First-principles data

We ran r2SCAN on the (301) surface of MnAu4 in I4/m and found that its WF is 4.66 eV. We ran r2SCAN+rVV10 on the neutral point defect Vac_Ag in silver mercury gallium selenide AgHg2GaSe4 in #121 (Ag-rich growth conditions) and found that its E_form is 0.79 eV. We ran r2SCAN+rVV10 on A15 AuNb3(310) and found that its surface energy σ is 2.71 J m⁻². We ran r2SCAN, against HSE06's band edges on the point defect Co_Ni in magnesium nickel oxide Mg2Ni3O8 in #12 and found that its donor CTL below the CB minimum is 1.46 eV, its deepest defect level measured from the nearest band edge is 1.15 eV, its acceptor ionization energy is 1.93 eV, its classical capture barrier height in the configuration coordinate diagram is 2.61 eV and its acceptor-related emission peak energy is 1.30 eV.